DFT results

crystal & symmetry & theory & volume-normalized absorption cross section of a small nanosphere in water (400–700 nm) [μm²/μm³] & volume-normalized absorption cross section of a small nanosphere in water (700–1350 nm) [μm²/μm³] \\
\hline
SrNiIrAs2 & I-4m2 & r2SCAN & 22 & 9.0 \\
SnGa2In9 & P4/mmm & r2SCAN & 3.6 & 1.1 \\
Hf4InGaP2 & P-6m2 & r2SCAN & 13 & 5.4 \\
NiRhIn2 & P4/mmm & r2SCAN & 22 & 8.0 \\